| compound | case | functional | remark | most stable defect charge state with the Fermi energy at the amorphous Si3N4 valence-band edge [e] | equilibrium defect charge in the n-type limit, E_F = E_C of amorphous Si3N4 [e] |
|---|---|---|---|---|---|
| substitutional Al on the Si site near the Si3N4 surface covered with SiO2 | 1.1 Å into the amorphous SiO2 from interface 2, at a site bonded to 1 N + 3 O | hybrid DFT (HSE06) | one site in one model; shallow levels aren't counted | 0.00 | -1 |
| missing N atom near the interface of amorphous Al2O3 with amorphous Si3N4 | 4.1 Å into the amorphous Si3N4 from interface 2, at a site bonded to 2 Si | DFT (r2SCAN) | one site in one model; shallow levels aren't counted | 1 | -1 |